DFT results

a-GaZnO (Ga:Zn = 1:2), O atom (neighbours Ga at 1.86 Å (which has 3 O), Zn at 1.98 Å (4 O), Zn at 2.08 Å (4 O), Zn at 2.17 Å (4 O); 3.55 Å from the defect) at an O vacancy holding one H (charge 0; as H on metal; the missing O was bonded to 4 Zn; nearest metals Zn at 1.7 Å, Zn at 2.0 Å, Zn at 2.3 Å, Zn at 2.7 Å and Zn at 3.2 Å) by r2SCAN (remark: a learned potential made the glass; it may ionize in a larger cell; this form is never the stable one in HSE06) => net s spin on the atom (in its PAW sphere) 0.006 electrons, net p spin on the atom (in its PAW sphere) 0.059 electrons
amorphous InGaZnO₄ with a low mass density of 5.53 g cm⁻³, O atom (bonded to 1 In, 1 Ga and 1 Zn; 2.63 Å from the defect) at an O vacancy holding one H (charge +1; as H on metal; the missing O was bonded to 2 In, 1 Ga and 1 Zn; nearest metals Ga at 1.8 Å, In at 2.2 Å, In at 2.6 Å, Zn at 3.6 Å and Zn at 3.7 Å) by HSE06 on r2SCAN geometries (remark: such values missed their lab check; a learned potential made the glass; includes a lasting rearrangement of the glass) => quadrupole coupling C_Q of ¹⁷O 5.08 MHz
bare Mo(110) slab, reaction [C5H4N]* + Ru(tmm)(CO)3 → [C5H4N]Ru(tmm)(CO)2* + CO (Ru(tmm)(CO)3 = tricarbonyl(trimethylenemethane)ruthenium) at a full inhibitor layer of pyridine (bound by pyridine → C5H4N* + ½ H2; 4.6 per nm²), 1.54 nm² cell by optB88-vdW//r2SCAN+rVV10 (remark: not checked against measurements; from a constrained structure, not a true saddle) => transition-state energy (relative to the separated reactants) 4.32 eV, activation barrier (from the adsorbed state) 4.94 eV
MoP (molybdenum monophosphide) (#187), freestanding 1.68 nm (101̄0) film, 12 atomic layers, unlike faces with the top one P-terminated by RPBE on rescaled r2SCAN geometries (remark: this method missed its lab check on elements' work functions) => work function (mean of the top and bottom faces) 4.63 eV
amorphous In-Ga-Zn oxide (In:Ga:Zn = 4:2:3), O atom (bonded to 1 In, 1 Ga and 1 Zn; to 3 In and 1 Zn without the defect; 2.40 Å from the defect) at interstitial H (charge -1; as a hydroxyl; nearest metals In at 2.4 Å, In at 2.5 Å, Ga at 2.9 Å, Ga at 2.9 Å and In at 3.1 Å) by r2SCAN (remark: such values missed their lab check; a learned potential made the glass; it may ionize in a larger cell; metals trap two of the electrons, and in HSE06 such forms are almost never as stable as charge +1; includes a lasting rearrangement of the glass) => quadrupole coupling C_Q of ¹⁷O 6.10 MHz, field-gradient asymmetry η 0.47
B11 TiAu (P4/nmm), r2SCAN structure by HSE06 + Boltzmann transport with a constant mean free path (remark: the same calculation in r2SCAN missed its lab check; so anisotropic that a polycrystal's value can lie far from the mean) => ordinary weak-field Hall coefficient at 295 K (negative if electron-like) (field along a) 1.31 ×10⁻¹⁰ m³/C, ordinary weak-field Hall coefficient at 295 K (negative if electron-like) (field along c) 1.73 ×10⁻¹⁰ m³/C, ordinary weak-field Hall coefficient at 295 K (negative if electron-like) (averaged over directions) 1.45 ×10⁻¹⁰ m³/C
gas-phase reaction RhCp(CO)(PMe3) → RhCp(PMe3) + CO by ωB97M(2)//PBE0-D3(BJ) (remark: not checked against measurements; a ground state's spin is unsure) => bond dissociation enthalpy at 298 K 269.9 kJ/mol
amorphous Ta2O5 with 4.7 OH per nm², reaction [C6H6N]* + HfCl4 → Cl* + [C6H6N]HfCl3 at a full inhibitor layer of aniline (bound by aniline + OH* → C6H6N* + H2O; 3.9 per nm²), less one molecule per cell,, 1.27 nm² cell, gas at 10 Pa by transition-state theory on r2SCAN+rVV10 (remark: not checked against measurements; in the adsorbed product the ligand only bridges to the surface; no saddle was found; one patch of a glass that a learned potential made; the product can fall back, so it assumes a further step that takes 1 s; the products lie above the transition state; the slab has a lower form; with estimated vibrations) => log10 of the net rate per site in s⁻¹, ignoring competing reactions (150 °C) -3.0, log10 of the net rate per site in s⁻¹, ignoring competing reactions (250 °C) -1.5, log10 of the net rate per site in s⁻¹, ignoring competing reactions (350 °C) -0.4
bare W(110) slab, bis(tert-butylimido)bis(dimethylamido)molybdenum adsorbed on a full inhibitor layer of acetylacetone (enol) (bound by Hacac → C5H7O2* + ½ H2; 2.7 per nm²), 1.48 nm² cell by transition-state theory on optB88-vdW//r2SCAN+rVV10 (remark: not checked against measurements; with estimated vibrations) => Arrhenius activation energy of molecular desorption (250 °C) 0.96 eV, log10 of the rate constant of molecular desorption in s⁻¹ (150 °C) 8.2, log10 of the rate constant of molecular desorption in s⁻¹ (250 °C) 10.4, log10 of the rate constant of molecular desorption in s⁻¹ (350 °C) 11.9
one Pd atom on free-standing pristine monolayer h-BN, at 4% biaxial tension by r2SCAN+rVV10 (remark: not checked against measurements) => barrier to pass through the sheet from where it lands 5.90 eV
SiI2CH2CHCH2 adsorbed on Ni/Si-terminated NiSi(111) by r2SCAN+rVV10//rev-vdW-DF2 (remark: the same calculation in rev-vdW-DF2 missed its lab check) => formation energy (against CH4(g), SiH4(g), HI(g) and H2(g)) -1.23 eV
HF on Rh(211) by rev-vdW-DF2 (remark: this method missed its lab check) => adsorption energy (negative if bound) -0.34 eV
beta-Si3N4 (P63/m), B on N's site, on the 2c site with 3 Si neighbours at a mean 1.73 Å by DD-RSH-CAM => zero phonon line (hole capture at charge -1) 4.33 eV, relaxation energy (hole capture at charge -1) 0.99 eV, mean phonon energy (hole capture at charge -1) 74 meV, lower bound on the Huang Rhys factor (hole capture at charge -1) 13.3, classical barrier to nonradiative capture (hole capture at charge -1) 2.83 eV, emission peak if radiative (hole capture at charge -1) 3.34 eV
a-GaZnO (Ga:Zn = 2:1), O atom (neighbours Ga at 1.84 Å (which has 4 O), Ga at 1.89 Å (3 O), Ga at 2.06 Å (5 O); 2.91 Å from the defect) at an O vacancy (charge +1; the missing O was bonded to 2 Ga and 1 Zn; nearest metals Zn at 1.6 Å, Ga at 1.7 Å, Ga at 2.7 Å, Ga at 3.2 Å and Ga at 3.5 Å) by r2SCAN (remark: a learned potential made the glass; this form is never the stable one in HSE06) => net s spin on the atom (in its PAW sphere) 0.004 electrons, net p spin on the atom (in its PAW sphere) 0.089 electrons
SiH₂N(C(CH₃)(NCH₃))(CH₃)(ad) on the iridium (111) crystal face by rev-vdW-DF2 => Si-H bond length within the adsorbate 1.50 Å
Pt₅TlAs (#123), r2SCAN structure by LAK => product ρλ of resistivity and mean free path (constant mean free path, along a) 43.8 ×10⁻¹⁶ Ω m², product ρλ of resistivity and mean free path (constant mean free path, along c) 30.4 ×10⁻¹⁶ Ω m², product ρλ of resistivity and mean free path (constant mean free path, from the conductivity's mean over directions) 38.2 ×10⁻¹⁶ Ω m²
homogeneous gas reaction SiF₄ + CH₃ → SiF₃ + CH₃F (abstraction route) by ωB97X-D3(BJ) => Si-F distance (reacting bond in the first reactant) 1.57 Å, Si-F Mayer bond order (reacting bond in the first reactant) 1.20, Hirshfeld charge on the Si in the first reactant 0.69 e
gas-phase dissociative ionization e⁻ + AlMeBr2 → AlBr2⁺ + CH3 + 2 e⁻ by ωB97M-V//ωB97X-D3(BJ) (remark: not checked against measurements) => thermochemical threshold energy at 0 K 11.07 eV
surface reaction RuH(PF₃)₃_ads → RuH(PF₃)₂_ads + PF₃_ads on RuAl(100), Al termination by r2SCAN+rVV10//rev-vdW-DF2 (remark: this method puts whole depositions too far uphill; an adsorbate has partly split) => reaction energy (each species adsorbed separately) -0.42 eV
SnO2 (P42/mnm) with Sb on 6.25% of the Sn sites (1.7×10²¹ cm⁻³), periodic array of neutral dopants, at the undoped r2SCAN lattice by r2SCAN (remark: the same calculation in HSE06 missed its lab check) => change from spin-orbit coupling in the optical effective mass (undoped host with as many electrons in rigid bands) 0.0 %
wurtzite GaN with Er on 8.33% of the cation sites, stress-free, one quasi-random Ga44Er4N48 cell, uniform polarization reversal through the layered hexagonal structure by r2SCAN+rVV10 (remark: this method missed its lab check; real films switch at far lower fields) => intrinsic coercive field from the path's steepest slope (forward) 36.1 MV/cm, intrinsic coercive field from the path's steepest slope (backward) 36.1 MV/cm
orthorhombic antipolar ZrO₂ (space group No. 61, Pbca) containing aluminum on 6.25% of its cation sites and charge-balancing oxygen vacancies on 1.56% of its O sites, clamped to the polar phase's (001) plane at -1% biaxial strain, in its own lowest orientation, one quasi-random Zr30Al2O63 cell by LDA (remark: not checked against measurements) => energy relative to the polar Pca21 film 1.4 meV per formula unit
reaction ring-C6* → chain-C6* on Ru/Si-terminated CsCl-type RuSi(110), chain-C6: a chain of bare carbon atoms, ring-C6: a ring of bare carbon atoms by harmonic transition-state theory on optB88-vdW//rev-vdW-DF2 (remark: the same calculation in rev-vdW-DF2 missed its lab check on barriers) => log10 of the backward rate constant in s⁻¹ (300 °C) -2.7
monoclinic ZrO₂(1̄11) with a bridging hydroxyl coverage of 4.5 OH/nm², reaction O-Zr(NMe2)3* + O3 → O-Zr(NMe2)2(NMeCH2-OOOH)* (oxidant's insertion; following O-H* + Zr(NMe2)4 → O-Zr(NMe2)3* + HNMe2; the grafted Zr is bonded to two O of the surface), 1.33 nm² cell by transition-state theory on HSE06-D3(BJ)//r2SCAN+rVV10 (remark: not checked against measurements; a higher saddle may lie on the way; a lower path may exist; one determinant describes ozone poorly) => log10 of the rate of crossing the barrier in s⁻¹ (from the gas at 1 Torr, per free site, 400 °C) 4.0